When KCoTaS3 (space group #11) is calculated with r²SCAN, the energy of formation is -1.14 eV per atom.